Simulation summary

SnSi2 (Imm2), on the lattice of GeSi2
functional: GFN1-xTB (tight binding)
lowest optical phonon frequency at Γ (imaginary shown as negative): -43.92 cm⁻¹